DFT results

compound & case & functional & remark & Arrhenius activation energy of molecular desorption at 250 °C [eV] & log₁₀ of the Arrhenius prefactor for desorption of the intact molecule, in s⁻¹, at 250 °C & log10 of the first-order rate constant for molecular desorption in s⁻¹ at 150 °C & log10 of the first-order rate constant for molecular desorption in s⁻¹ at 250 °C & log10 of the first-order rate constant for molecular desorption in s⁻¹ at 350 °C & log10 of the first-order rate constant for molecular desorption in s⁻¹ at 450 °C \\
\hline
amorphous SiO$_{2}$ surface with an OH density of 4.1 nm⁻² & MoOCl4 adsorbed, 1.45 nm² periodic slab model & transition-state theory on r2SCAN+rVV10 & not checked against measurements; one patch of a glass that a learned potential made; the slab has a lower form & 0.86 & 17.4 & 7.2 & 9.2 & 10.5 & 11.4 \\